{"formula": "HgCd4S5", "sg": "R3m", "xc": "HSE06+D3", "calculated band gap [eV]": 1.58}
{"formula": "tetragonal In3AuSr", "sg": "I4mm, No. 107", "xc": "r2SCAN", "net magnetic moment [μB/atom]": 0.00}